- Si on Ga's site near the interface of amorphous Al2O3 on β-Ga2O3(-201), 2.3 Å into the β-Ga2O3 from interface 1: hybrid DFT (HSE06) (remark: one site in one model; shallow levels aren't counted) stable charge across the gap of β-Ga2O3 1 e